[r2SCAN] CaRh2Ga2B (P4/mmm): Fermi-level DOS projected onto Ca 3d orbitals (per eV per Ca atom) = 0.29, Fermi-level DOS projected onto Rh 4d orbitals (per eV per Rh atom) = 0.77, Fermi-level DOS projected onto Ga 4s orbitals (per eV per Ga atom) = 0.020, Fermi-level DOS projected onto Ga 4p orbitals (per eV per Ga atom) = 0.36, Fermi-level DOS projected onto B 2p orbitals (per eV per B atom) = 0.16
[r2SCAN] HfTiCSb (P-6m2): Fermi-level DOS projected onto Hf 5d orbitals (per eV per Hf atom) = 0.51, Fermi-level DOS projected onto Ti 3d orbitals (per eV per Ti atom) = 0.96, Fermi-level DOS projected onto C 2p orbitals (per eV per C atom) = 0.088, Fermi-level DOS projected onto Sb 5s orbitals (per eV per Sb atom) = 0.025, Fermi-level DOS projected onto Sb 5p orbitals (per eV per Sb atom) = 0.54
[r2SCAN] ErPd2Si2 (I4/mmm): Fermi-level DOS projected onto Er 5d orbitals (per eV per Er atom) = 0.56, Fermi-level DOS projected onto Pd 4d orbitals (per eV per Pd atom) = 0.31, Fermi-level DOS projected onto Si 3p orbitals (per eV per Si atom) = 0.32
[r2SCAN] monoclinic Pd6B (No. 15): Fermi-level DOS projected onto Pd 4d orbitals (per eV per Pd atom) = 0.55, Fermi-level DOS projected onto B 2p orbitals (per eV per B atom) = 0.076